Simulation summary

Ga$_{8}$Pt$_{6}$Ge(10$\bar{1}$1) slab in #148, 11.8 Å slab by HSE06 => calculated band gap E$_{g}$ 0.0 eV
Ga$_{3}$Ir$_{2}$Ba in #63, $\mathrm{Al_{Ga}}$ defect (6-fold site), substitution level 1/12 by MS-B86bl => near-Fermi-level density of states (DOS, window half-width ≈ 0.4 eV) 0.424 states/eV per atom
Sn$_{2}$Mg$_{2}$GeO$_{8}$(100) slab in #12, 10.0 Å slab by r2SCAN => calculated band gap E$_{g}$ 3.3 eV
AlCoMn$_{2}$ in #216, $\mathrm{Au_{Co}}$ defect, 12.5% Au doping by PBEsol (remark: doubtful: the moment doesn't fit the electron count, so bands are partly filled on this k-mesh) => total magnetic moment per cell 17.68 Bohr magnetons, maximum local spin moment 2.524 Bohr magnetons
Ga$_{3}$In$_{2}$PSb$_{4}$ in #8, neutral $\mathrm{V_{In}}$ defect (site 1 of 2), cell size N$_{atoms}$ = 30 by r2SCAN => mean outward displacement of first-shell atoms from the defect site -0.481 Å, maximum atomic displacement in the host lattice 0.556 Å
SiGeS4 in P21 by rMGGAC => effective mass of electrons 1.00 m₀
Cu$_{3}$Ni$_{3}$Co$_{11}$Fe in #143, distant dopant pair by EAM (force field) => E$_{int}$ of the pair (< 0 for attraction) -0.009 eV
Si$_{8}$C$_{7}$Ge in #25 by r2SCAN => near-Fermi-level density of states (DOS, window half-width ≈ 0.4 eV) 0.061 states/eV per atom
TiS$_{2}$I$_{2}$, two-dimensional crystal by vdW-DF-C09 => calculated energy gap between occupied and unoccupied states 0.774 eV
TiZr$_{2}$HfTe$_{8}$ in #10, two-dimensional crystal, layer count 2 by r2SCAN+D3(BJ) => nearest-neighbor distance averaged over all atoms 2.834 Å, vertical distance between the top and bottom atoms 10.32 Å, average interlayer spacing 6.732 Å
orthorhombic Cs3TaS2Se2 in No. 42 by r2SCAN => Voigt–Reuss–Hill shear modulus 5.73 GPa, E$_{Hill}$ 15.27 GPa, isotropic Poisson ratio (VRH) 0.333, longitudinal wave velocity of the polycrystalline aggregate 2.332 km s⁻¹, polycrystalline transverse sound velocity 1.167 km s⁻¹, Debye characteristic temperature from elastic data 114.4 K
Al$_{3}$RhNb$_{2}$ in #194, neutral $\mathrm{Rh_{Al}}$ defect, cell size N$_{atoms}$ = 36 by r2SCAN => mean outward displacement of first-shell atoms from the defect site -0.009 Å, maximum atomic displacement in the host lattice 0.073 Å